First-principles data

formula & case & functional & remark & result \\
\hline
aqueous half-reaction [Au(C2O4)(H2O)2]⁺ + 2 e⁻ ⇌ [Au(C2O4)(H2O)]⁻ + H2O & ligand, in any protonation state: oxalate & ωB97M-V/SMD//B3LYP-D4 with no outer waters and a literature proton hydration energy & this method missed its lab check; the method's mean absolute error on like measurements is 0.49 V & standard reduction potential vs SHE 1.54 V \\
the fcc Ir(111) / 7 atomic planes of N-terminated rock-salt TaN(111) / fcc Ir(111) junction & listed from the bottom up, matched at 4:3:4 surface cells, strained by up to 0.7%, each crystal's close-packed rows turned from the last one's by 30° then 30°, the two leads twinned & PBEsol + spin-orbit coupling + Landauer transport & the same calculation in r2SCAN missed its lab check on sharp joins of pure metals; an idealized interface; a lower structure may exist & specific resistance 2.67 fΩ m²; mean electron reflection probability 83.0 %; Landauer conductance per area 0.3107 ×10¹⁵ S/m² \\
aqueous conversion of [Cu(S2O3)(H2O)3]⁻ (roughly seesaw, singlet, ligand bound by 1 S) to [Cu(S2O3)(H2O)2]⁻ (T-shaped, singlet, ligand bound by 1 S) & balanced by liquid water; ligand, in any protonation state: thiosulfate & LC-ωPBE-D3(BJ)/SMD//B3LYP-D4 with no outer waters & not checked against measurements & standard Gibbs energy change at 25 °C -7.2 kJ/mol \\
free-standing fluorite (Fm-3m) CeO$_2$(100) slab with 6 cation layers & before adsorption & HSE06 on r2SCAN+rVV10 geometries & not checked against measurements; the k-mesh can miss a band edge & electron affinity (from the bulk band edge, mean of both faces) 4.80 eV \\
clean RuAl(110) surface after uptake of 4.0 I atoms/nm² & reaction HI(g) → I(surface) + 1/2 H2(g), lateral cell area of 1.00 nm² & RPBE//r2SCAN+rVV10 & r2SCAN+rVV10 missed its lab check; r2SCAN+rVV10's magnetism here may be an artefact & mean reaction energy (from zero up to this coverage) -1.59 eV \\
bcc tantalum & boron diffusing interstitially, path: the lowest for long-range travel & RPBE & the same calculation in PBEsol missed its lab check & lowest principal value of the saddle's elastic dipole less the ground state's orientation average (positive if it expands the crystal) -7.4 eV; middle principal value of the saddle's elastic dipole less the ground state's orientation average (positive if it expands the crystal) 3.9 eV; highest principal value of the saddle's elastic dipole less the ground state's orientation average (positive if it expands the crystal) 3.9 eV \\
Mo (110), bare & reaction BuPO3H2 → C4H10O3P* + H* (by C-H scission; BuPO3H2 = butylphosphonic acid), lateral cell area: 1.12 nm² & RPBE//r2SCAN+rVV10 & r2SCAN+rVV10 missed its lab check on barriers & activation barrier (from the adsorbed state) 1.10 eV; transition-state energy (relative to the separated reactants) 0.78 eV \\
La- and Mo-codoped o-HfO$_2$ (Pca2₁), La at 6.25% and Mo at 3.12% of the cation sublattice & σ = 0, single SQS configuration, Hf$_{29}$La$_2$MoO$_{64}$ & r2SCAN+rVV10 & not checked against measurements & theoretical band gap (counting any defect levels) 2.13 eV \\